Simulation summary

| Compound | Case | Method | Remark | Fermi contact coupling of 91Zr at the atom carrying the most spin, charge state +1 [MHz] |
|---|---|---|---|---|
| O vacancy near the o-Hf0.5Zr0.5O2(100)/a-Al2O3 interface | at a depth of 0.1 Å in amorphous Al2O3 from interface 2, with 2 Al, 1 Hf and 1 Zr nearest neighbors | HSE06 hybrid DFT | one site in one model; this method missed its lab check | -79.6 |